Calculated properties

| Crystal | Symmetry | System | Functional | Remark | Result |
|---|---|---|---|---|---|
| rutile SnO2 | P4_2/mnm | P_O defect, with 3.12% phosphorus | DFT-PBEsol | - | calculated gap between filled and empty levels 0.000 eV |
| Rb2PdO2 | Immm | - | HSE12s | - | calculated smallest direct gap 3.752 eV |
| Ta2NbMo3Co15Pt3 | P1 | - | PET-OMat-S (machine-learned potential) | - | shear modulus (Hill average) 118.5 GPa; Young's modulus (Hill average) 303.4 GPa; highest zone-centre vibration of the computed cell 279.3 cm⁻¹; energy of mixing from TaMoCo5Pt and NbMoCo5Pt in the P1 structure 0.169 meV/atom; Poisson's ratio (Hill average) 0.280; longitudinal speed of sound in a polycrystal 5.625 km/s |
| Lu2Te3(0 0 1) slab | Fddd | 12.6 Å thin film | HISS+SOC | - | ionization energy 5.39 eV |
| NbW3S7Se | Cm | - | rev-vdW-DF2 | - | density of states within about 0.4 eV of the Fermi level 0.287 states/eV per atom |
| rock-salt InAs | Fm-3m | Br substituting for As, 1 in 16 | r²SCAN+SOC | doubtful: it includes the strain energy of another functional's geometry | substitution energy -1.74 eV |
| Sr3InO(10-10) slab | P6_3/mmc | 12.6 Å thin film | WC | doubtful: it includes the strain energy of another functional's geometry | surface energy 0.76 J/m2 |
| Hf5Fe4Zn | P4/mmm | - | DFT-PBEsol | - | formation energy -0.31 eV/atom |
| Mo7RuN8 | P3m1 | neutral V_Mo defect (site 1 of 3), supercell size: 32 atoms, reference: pure elements | PET-OMat-S (machine-learned potential) | - | formation energy 0.97 eV |
| Y2Pt3CuGa4 | P-4m2 | neutral Pt_Ga defect (site 3 of 3), supercell size: 30 atoms, reference: pure elements | MACE-MPA-0 (machine-learned potential) | - | formation energy 0.42 eV |
| Ag3Pt2Cu3 | C2/m | - | DFT-PBEsol | - | density of states within about 0.4 eV of the Fermi level 0.365 states/eV per atom; energy of mixing from Pt5Cu3 and Ag5Cu3 in the R-3m structure 19.65 meV/atom |
| Zr4AlC3 | P6_3/mmc | neutral C_i defect, supercell size: 48 atoms, reference: pure elements | r²SCAN+SOC | - | formation energy 0.34 eV |
| ZrTiCu(1 0 0) slab | P4/nmm | 6.1 Å thin film | hybrid DFT (HSE06) | doubtful: it includes the strain energy of another functional's geometry | surface energy 2.08 J/m2 |
| MgIr2O6 | P4_2/mnm | neutral V_Mg defect, supercell size: 36 atoms, reference: pure elements | hybrid DFT (HSE06) | doubtful: it includes the strain energy of another functional's geometry | formation energy 8.05 eV |
| TaPt | P4/nmm | - | WC | doubtful: it includes the strain energy of another functional's geometry | formation energy -0.62 eV/atom |
| Sr2CaAu4Ga3 | P-4m2 | - | DFT (r2SCAN) | - | density of states within about 0.4 eV of the Fermi level 0.463 states/eV per atom |
| GeSb2Se2Te2 | Cm | S substituting for Te (next to 3 Ge and 3 Sb), 1 in 12 | r²SCAN+rVV10 | - | substitution energy -0.23 eV |
| MgPdGa(10-10) slab | P-62m | 21.3 Å thin film | PET-OMAD-S (machine-learned potential) | - | surface energy 1.12 J/m2 |
| Nb4Mo3Cr | P4/mmm | (110) surface, 11.2 Å film | HSE12 | - | density of states within about 0.2 eV of the Fermi level 0.611 states/eV per atom |
| Nb2WCrC2(1 1 0) slab | P4mm | 11.1 Å thin film | BLYP | - | work function 3.90 eV |
| Ni3C(11-20) slab | P6_322 | 4.5 Å thin film | DFT (r2SCAN) | - | density of states within about 0.2 eV of the Fermi level 0.765 states/eV per atom |
| PbSnSSe(0 1 0) slab | Cm | 8.5 Å thin film | DFT (r2SCAN) | - | electron affinity 4.03 eV |
| FeCo2PdNi4 | P-4m2 | neutral Fe-on-Pd antisite, 32-atom cell, from the pure elements | r²SCAN+rVV10 | doubtful: it includes the strain energy of another functional's geometry | formation energy 0.02 eV |
| Lu2Ge2O7 | C2/m | N_O defect (site 3 of 3), 1 of 21 replaced | r²SCAN+D3(BJ)-ATM | - | net spin moment of the cell 1 μB; largest spin moment on one atom 0.655 μB |